Simulation summary

r²SCAN on HSE06 geometries gives the complex formed by hafnium-site zirconium and oxygen-site carbon (Zr_Hf–C_O) in orthorhombic HfO2 (hafnium(IV) oxide) (Pca21) (charge +1, spin 1/2, on the O site with 4 Hf at a mean 2.18 Å, about C1 symmetry, nucleus: O with 1 C at 1.43 Å, 3 Hf at 2.13 to 2.74 Å and 1 Zr at 2.18 Å, 1.43 Å from the atom with the most spin) (remark: the electron may be partly the host's own; in a test radical the isotropic part was over 25% off the all-electron value) an isotropic ¹⁷O hyperfine coupling a of -22.1 MHz and an axial ¹⁷O hyperfine coupling b (A∥ = a + 2b) of -17.2 MHz.

r²SCAN on HSE06 geometries gives the complex formed by an aluminum vacancy and aluminum-site zinc (V_Al–Zn_Al) in α-aluminum(III) oxide (R-3c) (charge -1, spin 3/2, about C1 symmetry, nucleus: O with 4 Al at 1.86 to 2.07 Å, 2.28 Å from the atom with the most spin) (remark: the ground state is unsure; in a test radical the isotropic part was over 25% off the all-electron value) an isotropic ¹⁷O hyperfine coupling a of -12.4 MHz and an axial ¹⁷O hyperfine coupling b (A∥ = a + 2b) of -8.23 MHz.